{"formula": "monoclinic TiZr3Mg", "sg": "C2/m, #12", "xc": "r2SCAN", "remark": "metallic, and in good metals electrons carry most of the heat", "B/G ratio": 2.09, "longitudinal sound velocity vL [km s⁻¹]": 5.03, "transverse wave speed cT [km s⁻¹]": 2.72, "average sound speed v_avg [km s⁻¹]": 3.04, "ΘD [K]": 323, "minimum lattice thermal conductivity [W/(m K)]": 0.74}
{"formula": "monoclinic AgPS2", "sg": "C2/c, #15", "xc": "r2SCAN", "B/G ratio": 2.12, "longitudinal sound velocity vL [km s⁻¹]": 3.15, "transverse wave speed cT [km s⁻¹]": 1.70, "average sound speed v_avg [km s⁻¹]": 1.89, "ΘD [K]": 200, "minimum lattice thermal conductivity [W/(m K)]": 0.46}
{"formula": "orthorhombic FeHoC2", "sg": "Amm2, #38", "xc": "r2SCAN", "remark": "metallic, and in good metals electrons carry most of the heat", "B/G ratio": 1.68, "longitudinal sound velocity vL [km s⁻¹]": 5.87, "transverse wave speed cT [km s⁻¹]": 3.39, "average sound speed v_avg [km s⁻¹]": 3.76, "ΘD [K]": 488, "minimum lattice thermal conductivity [W/(m K)]": 1.3}
{"formula": "monoclinic HgNd2O4", "sg": "C2/m, #12", "xc": "r2SCAN", "B/G ratio": 2.42, "longitudinal sound velocity vL [km s⁻¹]": 4.64, "transverse wave speed cT [km s⁻¹]": 2.39, "average sound speed v_avg [km s⁻¹]": 2.68, "ΘD [K]": 312, "minimum lattice thermal conductivity [W/(m K)]": 0.80}
{"formula": "Ca3PdZn8", "sg": "R-3m", "xc": "r2SCAN", "remark": "metallic, and in good metals electrons carry most of the heat", "B/G ratio": 2.05, "longitudinal sound velocity vL [km s⁻¹]": 4.45, "transverse wave speed cT [km s⁻¹]": 2.42, "average sound speed v_avg [km s⁻¹]": 2.70, "ΘD [K]": 306, "minimum lattice thermal conductivity [W/(m K)]": 0.75}
{"formula": "orthorhombic Hf2N2Te", "sg": "Immm, #71", "xc": "r2SCAN", "B/G ratio": 2.10, "longitudinal sound velocity vL [km s⁻¹]": 4.76, "transverse wave speed cT [km s⁻¹]": 2.57, "average sound speed v_avg [km s⁻¹]": 2.87, "ΘD [K]": 319, "minimum lattice thermal conductivity [W/(m K)]": 0.77}
{"formula": "trigonal IrRhMnO6", "sg": "P-31c, #163", "xc": "r2SCAN+U", "remark": "metallic, and in good metals electrons carry most of the heat", "B/G ratio": 2.15, "longitudinal sound velocity vL [km s⁻¹]": 4.64, "transverse wave speed cT [km s⁻¹]": 2.48, "average sound speed v_avg [km s⁻¹]": 2.77, "ΘD [K]": 376, "minimum lattice thermal conductivity [W/(m K)]": 1.1}
{"formula": "ErCr2Si2", "sg": "I4/mmm", "xc": "r2SCAN", "remark": "metallic, and in good metals electrons carry most of the heat", "B/G ratio": 1.49, "longitudinal sound velocity vL [km s⁻¹]": 5.49, "transverse wave speed cT [km s⁻¹]": 3.27, "average sound speed v_avg [km s⁻¹]": 3.62, "ΘD [K]": 422, "minimum lattice thermal conductivity [W/(m K)]": 1.0}
{"formula": "Ni3Ir7", "sg": "C2/m", "xc": "r2SCAN", "remark": "metallic, and in good metals electrons carry most of the heat", "B/G ratio": 1.98, "longitudinal sound velocity vL [km s⁻¹]": 5.25, "transverse wave speed cT [km s⁻¹]": 2.89, "average sound speed v_avg [km s⁻¹]": 3.22, "ΘD [K]": 404, "minimum lattice thermal conductivity [W/(m K)]": 1.1}
{"formula": "tetragonal Al4NiFe2", "sg": "I4/mmm, #139", "xc": "r2SCAN", "remark": "metallic, and in good metals electrons carry most of the heat", "B/G ratio": 1.51, "longitudinal sound velocity vL [km s⁻¹]": 6.92, "transverse wave speed cT [km s⁻¹]": 4.11, "average sound speed v_avg [km s⁻¹]": 4.55, "ΘD [K]": 568, "minimum lattice thermal conductivity [W/(m K)]": 1.5}
{"formula": "triclinic AlBiBr6", "sg": "P-1, #2", "xc": "r2SCAN+rVV10", "B/G ratio": 1.98, "longitudinal sound velocity vL [km s⁻¹]": 2.18, "transverse wave speed cT [km s⁻¹]": 1.20, "average sound speed v_avg [km s⁻¹]": 1.33, "ΘD [K]": 124, "minimum lattice thermal conductivity [W/(m K)]": 0.25}
{"formula": "rhombohedral Fe8TiHf3", "sg": "R3m, #160", "xc": "r2SCAN", "remark": "metallic, and in good metals electrons carry most of the heat", "B/G ratio": 1.59, "longitudinal sound velocity vL [km s⁻¹]": 5.26, "transverse wave speed cT [km s⁻¹]": 3.08, "average sound speed v_avg [km s⁻¹]": 3.41, "ΘD [K]": 419, "minimum lattice thermal conductivity [W/(m K)]": 1.1}
{"formula": "Ba5Ga", "sg": "P4/mmm", "xc": "r2SCAN", "remark": "metallic, and in good metals electrons carry most of the heat", "B/G ratio": 1.54, "longitudinal sound velocity vL [km s⁻¹]": 2.40, "transverse wave speed cT [km s⁻¹]": 1.42, "average sound speed v_avg [km s⁻¹]": 1.57, "ΘD [K]": 123, "minimum lattice thermal conductivity [W/(m K)]": 0.20}
{"formula": "tetragonal Pb2In2RbCs", "sg": "P4mm, #99", "xc": "r2SCAN", "remark": "metallic, and in good metals electrons carry most of the heat", "B/G ratio": 1.88, "longitudinal sound velocity vL [km s⁻¹]": 2.07, "transverse wave speed cT [km s⁻¹]": 1.16, "average sound speed v_avg [km s⁻¹]": 1.29, "ΘD [K]": 113, "minimum lattice thermal conductivity [W/(m K)]": 0.21}
{"formula": "Hf3NiIr2ZnGa2", "sg": "Amm2", "xc": "r2SCAN", "remark": "metallic, and in good metals electrons carry most of the heat", "B/G ratio": 2.47, "longitudinal sound velocity vL [km s⁻¹]": 4.46, "transverse wave speed cT [km s⁻¹]": 2.29, "average sound speed v_avg [km s⁻¹]": 2.56, "ΘD [K]": 302, "minimum lattice thermal conductivity [W/(m K)]": 0.79}
{"formula": "tetragonal BiSn2Ca2", "sg": "P4/mbm, #127", "xc": "r2SCAN+rVV10", "remark": "metallic, and in good metals electrons carry most of the heat", "B/G ratio": 2.70, "longitudinal sound velocity vL [km s⁻¹]": 3.40, "transverse wave speed cT [km s⁻¹]": 1.69, "average sound speed v_avg [km s⁻¹]": 1.90, "ΘD [K]": 182, "minimum lattice thermal conductivity [W/(m K)]": 0.39}